Computed values

When wurtzite CdTe is calculated with DFT (PBE), the formation energy is -0.5 eV per atom. In experiments on CdTe (F-43m), the formation enthalpy is -92.5 kJ/mol (single crystal, 298 K).
We ran DFT (PBE) on LaNi2Ge2 (I4/mmm) (+1% uniaxial strain along [001], other dimensions held) and found that its density of states within about 0.2 eV of the Fermi level is 0.803 states/eV per atom.
When ordered In0.5Ga0.5Se (#156) (under uniaxial strain of +3% in the [11-20] direction) is calculated with HSE06@PBE, the computed smallest direct gap is 0.713 eV.
When ordered Cd0.5Zn0.5Se0.5Te0.25S0.25 (#156) is calculated with PET-MAD-S 1.6 (machine-learned potential), the bulk modulus is 52 GPa.
We ran revPBE on Mg3O2Te (#164) and found that its density of states within about 0.2 eV of the Fermi level is 0.177 states/eV per atom.
When Sb2WO6 (#41) (+1% isotropic strain within the (010) plane) is calculated with DFT (PBEsol) (remark: doubtful), the mean electron effective mass is 1.55 electron masses.
When the manganese iron tin nitride Mn3Fe3Sn2N2 (#115) (+0.8% isotropic strain within the (100) plane) is calculated with DFT (PBEsol), the density of states within about 0.2 eV of the Fermi level is 0.834 states/eV per atom, the spin polarisation near the Fermi level is -8.38 % and the largest spin moment on one atom is 2.361 μB.
We ran HSE06@PBE on CdSnO2 (P4mm) (at 2 GPa) and found that its computed band gap is 0.8 eV.
We ran PET-OMat-S (machine-learned potential) on KGdIr2S6 (P4/mmm) (remark: without LO-TO splitting) and found that its highest zone-center phonon frequency is 509 cm⁻¹.
When Cd3In (Immm) (+1.6% uniaxial strain along [100]) is calculated with DFT (r2SCAN) (remark: doubtful), the mean Fermi velocity is 12.84 10⁵ m/s.
When InGaN2 (R-3m) is calculated with DFT (PBEsol), the volume is 11 Å³ per atom.
We ran revTPSS on BeCd4Se2Te3 (#8) and found that its volume is 30 Å³ per atom.
When Sn3S5Se (P3m1) (-1.5% biaxial strain in the (0001) plane) is calculated with DFT-LDA, the energy relative to the unstrained cell is 4.750 meV/atom and the mean in-plane stress, positive in tension is -2.376 GPa.
When the W-Pt compound WPt (#129) is calculated with r2SCAN+rVV10, the density of states at the Fermi level is 0.515 states/eV per atom and the mean Fermi velocity is 5.992 10⁵ m/s.
When wurtzite CdSe (#186) (under an applied pressure of 6 GPa) is calculated with DFT-LDA, the hole mass (harmonic mean over directions) is 0.158 m_e. Measurements on CdSe (P63mc) at ambient pressure find a hole mass of 0.6 m_e (density-of-states).
When a two-dimensional crystal of ordered ReSe1.5S0.5 (in-plane εxx = εyy = +0.75%) is calculated with DFT (PBE) (remark: doubtful), the ionization potential is 5.3 eV.